Computed values

formula	symmetry	system	method	remark	result
Ga1 Mg6 O8	Fm-3m, cubic	V_Mg^0 defect, 30-atom supercell, referenced to the pure elements	HSE06 hybrid DFT	doubtful: it includes the strain energy of another functional's geometry	defect formation energy 10.72 eV
Am1 Cl3(0001) surface	P6_3/m, hexagonal	4.1 Å slab	r2SCAN meta-GGA	-	EA 6.18 eV
As2 Ca1 La1 Pd2	P-3m1, trigonal	V_Ca^0 defect, 24 atoms per supercell	HSE06 hybrid DFT	-	average DOS within approximately ±0.4 eV of the Fermi level 0.336 states/eV per atom
TaCo3Al2	P4/mmm	-	DFT (PBEsol)	-	average DOS within approximately ±0.4 eV of the Fermi level 0.577 states/eV per atom
Co5 Mn1 Zn2(100) surface	I4/mmm, tetragonal	4.0 Å slab	r2SCAN meta-GGA	-	average DOS within approximately ±0.2 eV of the Fermi level 0.559 states/eV per atom; spin polarization around the Fermi energy -38.04 %; highest spin moment of any atom 4.136 Bohr magnetons
Sc3Zn7Ga2	C2/m	(100) surface, 8.5 Å film	r2SCAN meta-GGA	-	mean nearest-neighbour distance 2.602 Å; extent of the slab's atomic coordinates along the surface normal 6.912 Å; minimum interatomic distance 2.424 Å
Hg1 Se3 Te3 Zn5	Cm, monoclinic	V_Zn^0 defect (site 4 of 5), 36-atom supercell, referenced to the pure elements	vdW-DF-cx	doubtful: it includes the strain energy of another functional's geometry	defect formation energy 2.28 eV
MgPt3O6	Cmmm	Be substituting for Mg, 1 in 4	HSE06 hybrid DFT	-	theoretical largest gap near EF 1.316 eV; theoretical energy gap between occupied and unoccupied states 1.316 eV
O2 Si1	C2/m, monoclinic	C_O defect (site 8 of 8), 1/24 substitution	r2SCAN meta-GGA	-	energy of substitution 7.98 eV
Si6 Sn1	C2/m, monoclinic	V_Si^0 defect (site 5 of 6), 42-atom simulation cell, Si-rich chemical potentials	SCAN+rVV10	doubtful: it includes the strain energy of another functional's geometry	defect formation energy 3.83 eV
Co1 Fe1 Ga1 Rh1(110) surface	F-43m, cubic	8.2 Å slab	DFT-LDA	-	net magnetic moment μ 1.13 μ_B/atom
As1 Bi3 Se3	P2_1/m, monoclinic	Cl_Se defect (site 1 of 3), 1/12 substitution	r2SCAN meta-GGA	-	unit-cell edge length a 8.385 Å; cell parameter along the b axis 4.274 Å; unit-cell parameter c 12.54 Å; mean dopant–neighbour distance over the 3 closest atoms 2.972 Å; volume change per atom -0.760 %